Computed values

Formula & Space group & System & Theory & Remark & Result & experimental value \\
\hline
Ga2Pd3 & P-3m1 & in the Au3Ga2 lattice & DFT (r2SCAN) & - & DOS within ~0.2 eV of EF 0.550 states/eV per atom & - \\
HfO6SrTe & P312 & - & DFT (LDA) & - & volume 14.1 A^3/atom & - \\
As4Te3 & R-3m & - & DFT-PBEsol & - & DOS within ~0.2 eV of EF 0.106 states/eV per atom; Hill-averaged shear modulus GH 35.88 GPa; VRH-averaged elastic modulus E 88.64 GPa; second-order elastic constant C11 114.0 GPa; second-order elastic constant C12 34.40 GPa; second-order elastic constant C13 37.12 GPa & - \\
CrNb5W4 & P4/mmm & - & DFT (r2SCAN) & - & D_calc 12.65 g/cm^3; average distance from each atom to its closest neighbor 2.766 Å; a-axis lattice constant 3.201 Å; unit-cell edge length c 16.04 Å; Cr-site bond length averaged over the 8 nearest neighbours 2.723 Å & - \\
AgCu2Se4Ti & I-42m & - & DFT-PBEsol & - & volume 22.2 A^3/atom & - \\
W4Ru2CoCu & Amm2 & - & MACE-MPA-0 (machine-learned potential) & - & volume 14.3 A^3/atom & - \\
Ta8Ru3Zn & P4/mmm & - & BEEF-vdW & - & ΔEf -0.18 eV per atom & - \\
SnTe4Y2 & Cm & - & DFT (LDA) & doubtful & directionally averaged hole effective mass (harmonic mean) 1.219 m_0 & - \\
C3H6N8O6 & P-1 & pressurized to 1 GPa & DFT (LDA) & doubtful & directionally averaged hole effective mass (harmonic mean) 4.757 m_0 & - \\
AlC2SiZr4 & P-6m2 & in the Zr4GaSiC2 lattice & DFT (r2SCAN) & - & average distance from each atom to its closest neighbor 2.455 Å; Al-site bond length averaged over the 12 nearest neighbours 3.167 Å & - \\
CrO8SiY2 & I-4 & - & mTASK & - & median optical transition energy 5.825 eV & - \\
CaCdO6SeZn & R3 & - & DFT (r2SCAN) & doubtful & directionally averaged hole effective mass (harmonic mean) 5.271 m_0 & - \\
In2Te3 & Cmc21 & - & HSE06+D3 & - & a-axis lattice constant 4.381 Å; cell parameter along the b axis 21.83 Å; unit-cell edge length c 7.143 Å; D_calc 5.955 g/cm^3; average distance from each atom to its closest neighbor 2.806 Å; minimum distance from Te to its nearest neighbors 2.746 Å & In2Te3 (fcc, F-43m): density = 5.78 g/cm³ \\
Al5Co4Mo & P4/mmm & (100) in-plane biaxial strain of -2% & DFT (r2SCAN) & - & strain-induced change in total energy 8.910 meV atom⁻¹; mean in-plane normal stress in the tension-positive convention -5.818 GPa & - \\
Al2NbNi2Rh3 & P3m1 & - & PET-OMat-S (machine-learned potential) & - & Hill-averaged shear modulus GH 52.42 GPa; VRH-averaged elastic modulus E 143.4 GPa; second-order elastic constant C11 272.7 GPa; second-order elastic constant C12 174.2 GPa; second-order elastic constant C13 113.0 GPa; second-order elastic constant C33 292.1 GPa & - \\
NbRu7 & Fm-3m & - & GFN1-xTB (tight binding) & - & volume 14.3 A^3/atom & - \\
Cu2Se4SiSr & I222 & - & DFT (r2SCAN) & - & median optical transition energy 5.338 eV & - \\
Mn4CoPtNi4 & P4/m & - & DFT-PBEsol & not the ground state & calculated band-gap energy 0.00 eV & - \\
Mo5PdTaTi & Immm & - & optB88-vdW & - & calculated band-gap energy 0.00 eV & - \\
Pu2SOBr2 & P-4m2 & - & rev-vdW-DF2+U+SOC & - & net spin moment 1.55 μB/atom & - \\
CaCuAs & I41md & - & SCAN & - & DOS within ~0.2 eV of EF 0.246 states/eV per atom & - \\
BaMgO8SSe & R3 & - & DFT-PBEsol & - & calculated lowest direct band-gap energy E_dir 4.095 eV & - \\
AlBa2Co & R3m & - & hybrid DFT (HSE06) & - & second-order elastic constant C44 1.73 GPa & - \\
C3OTi4 & Cmmm & - & hybrid DFT (HSE06) & - & ΔEf -1.49 eV per atom & - \\